Simulation summary

DFT-HSE06 gives Ho2TeS2 (Immm) (remark: 4f levels left out) a calculated direct gap E_g^dir of 2.91 eV and a calculated E_g (with SOC) of 2.41 eV. DFT-PBEsol gives Sr₄IrZn₃ (#25) a V/N of 28.4 A^3/atom.